* NiPd2O5 (space group P-3): r2SCAN+U ΔE_f -0.7 eV/atom
* zinc oxide (ZnO) (space group I4/mcm, no. 140): r2SCAN ΔE_f -1.5 eV/atom; vs experiment: ZnO (wurtzite, P63mc): formation enthalpy = -350.5 kJ/mol (298.15 K)
* NiZnAsBr (space group P3m1): r2SCAN+rVV10 ΔE_f -0.4 eV/atom
* Ga3TiS6 (space group P-31m, no. 162): r2SCAN+rVV10 ΔE_f -1.0 eV/atom
* Ca2NiAg (space group P4/mmm, no. 123): r2SCAN ΔE_f 0.0 eV/atom
* lithium orthoniobate (Li3NbO4) (space group C2/m, no. 12): r2SCAN ΔE_f -2.6 eV/atom
* Zn3InBi3 (space group P3, no. 143): r2SCAN+rVV10 ΔE_f 0.0 eV/atom
* manganese selenite (MnSeO3) (space group Pnma, no. 62): r2SCAN+U ΔE_f -1.4 eV/atom; vs experiment: MnSeO3 (amorphous): formation enthalpy = -165.9 kcal/mol (298 K, solution calorimetry)
* NiSc2O4 (space group P-1): r2SCAN+U ΔE_f -3.1 eV/atom
* Mn2Co4SiAs (space group P21/m, no. 11): r2SCAN ΔE_f -0.1 eV/atom
* ordered MnSn0.5Si0.5O3 (space group Pm, no. 6): r2SCAN+U+rVV10 ΔE_f -2.3 eV/atom
* Ag2InSbO6 (space group Pnma, no. 62): r2SCAN+rVV10 ΔE_f -1.1 eV/atom
* MnInGaAlO6 (space group P3m1, no. 156): HSE06 ΔE_f -2.1 eV/atom
* NiGe4 (space group R-3m, no. 166): r2SCAN ΔE_f 0.0 eV/atom
* GaNbMoO7 (space group Pna21): r2SCAN+rVV10 ΔE_f -2.3 eV/atom
* CuCdO2 (space group P21/m): r2SCAN+U ΔE_f -1.0 eV/atom
* Zr2PON (space group P-3m1, no. 164): r2SCAN+rVV10 ΔE_f -2.3 eV/atom
* gadolinium cuprate (Gd2CuO4) (space group I4/mmm, no. 139): r2SCAN+U ΔE_f -2.9 eV/atom
* GaSi5 (space group Cmc21, no. 36): r2SCAN ΔE_f 0.0 eV/atom
* Ti4ZnN2 (space group Cmcm): r2SCAN ΔE_f -1.3 eV/atom
* In2HfGeTe6 (space group P-3m1, no. 164): r2SCAN+rVV10 ΔE_f -0.5 eV/atom
* LaNbO3 (space group P-1, no. 2): r2SCAN ΔE_f -3.2 eV/atom
* GaCrMoTe4 (space group P-1, no. 2): r2SCAN+rVV10 ΔE_f -0.3 eV/atom
* KFeO(CO3) (space group P21/c): r2SCAN+U ΔE_f -1.8 eV/atom
* Bi2Co2O5 (space group Pnc2, no. 30): r2SCAN+U+rVV10 ΔE_f -1.2 eV/atom
* spinel zinc cobaltite, non-spin-polarized: HSE06 ΔE_f -1.5 eV/atom
* ZrAg3Si (space group Cmcm, no. 63): r2SCAN ΔE_f -0.2 eV/atom
* ZrTiGe2N5 (space group P2/c, no. 13): r2SCAN ΔE_f -0.9 eV/atom
* Y4Mg4Co7Ir (space group Cmm2): PBEsol ΔE_f -0.1 eV/atom
* Sc4Se5 (space group I4/mmm): r2SCAN+rVV10 ΔE_f -1.8 eV/atom
* Cs2HgP (space group R-3m, no. 166): r2SCAN+rVV10 ΔE_f -0.4 eV/atom
* ordered Cd0.5Zn0.5SnSb2 (space group P21, no. 4): r2SCAN+rVV10 ΔE_f 0.0 eV/atom